Computed values

Compound & Symmetry & System & Functional & Remark & Grain-interior phonon thermal conductivity parallel to a at 100 nm grain size [W/mK] & b-axis lattice thermal conductivity of a single 100 nm grain [W/mK] & Intragranular κ_lat along the c axis (grain size 100 nm) [W/mK] \\
\hline
PbCl2-type ThS2 & Pnma & at 300 K & r²SCAN & - & 1.9 & 2.1 & 1.6 \\
Sr2ZnBiSb & Cmc21 & at 300 K & r2SCAN+rVV10 & - & 1.1 & 0.66 & 0.82 \\
Cu3PtO6 & R3 & at 300 K & r²SCAN & - & 6.2 & 6.2 & 5.9 \\
CsFe3(SeO3)2F6 & P-3m1 & at 300 K & r2SCAN+U & - & 2.7 & 2.7 & 0.41 \\
RhSb3S8 & R-3m & at 300 K & r2SCAN+rVV10 & metallic, and in good metals electrons carry most of the heat; the lattice part leaves out scattering by electrons, so may be too high & 5.3 & 5.3 & 0.80 \\
Ag2Cr3SbS8 & R-3m & at 600 K & r²SCAN & - & 1.7 & 1.7 & 1.4 \\
Ag2CdSiSe2S2 & C2 & at 300 K & r²SCAN & - & 0.35 & 0.40 & 0.43 \\
CaAg2ZnF8 & P-1 & at 300 K & r²SCAN & - & 1.6 & 1.5 & 1.6 \\
Ba5B4TeO14 & P4/mnc & at 300 K & r²SCAN & - & 0.84 & 0.84 & 0.70 \\
La4Al2O9 & P21/c & at 300 K & r²SCAN & - & 1.9 & 1.6 & 1.5 \\
BaIn2Te4 & Cccm & at 600 K & r2SCAN+rVV10 & - & 0.79 & 0.52 & 0.48 \\
Al4GeO8 & C2/m & at 300 K & r²SCAN & - & 9.0 & 27 & 10 \\
CuNiF4 & P21/c & at 600 K & r2SCAN+U & - & 3.5 & 2.6 & 2.4 \\
Sr2CaAs2 & Ibam & at 600 K & r2SCAN+rVV10 & - & 0.85 & 0.59 & 0.84 \\
AgCrO2 & P2/c & at 600 K & r2SCAN+U & - & 10 & 15 & 15 \\
Li2Nb2SeS3 & P3m1 & at 600 K & r²SCAN & - & 5.3 & 5.3 & 0.60 \\
La2NiCoO6 & R-3 & at 600 K & r2SCAN+U & - & 1.7 & 1.7 & 1.9 \\
CrSiSe3 & R-3 & at 300 K & r2SCAN+rVV10 & - & 11 & 11 & 0.88 \\
RbLaSeS & R3m & at 600 K & r2SCAN+rVV10 & - & 1.5 & 1.5 & 0.72 \\
As2Se3 & P-1 & at 300 K & r2SCAN+rVV10 & - & 0.96 & 0.73 & 0.41 \\
SrCa8As6 & R-3 & at 600 K & r2SCAN+rVV10 & - & 0.92 & 0.92 & 1.1 \\
Mn2GeO4 & Pbam & at 600 K & r2SCAN+U & - & 3.2 & 3.0 & 5.2 \\
Dy3NiGaS7 & P63 & at 600 K & r²SCAN & - & 0.69 & 0.69 & 1.1 \\
Ca3Al2As4 & C2/c & at 600 K & r²SCAN & - & 0.89 & 1.1 & 0.85 \\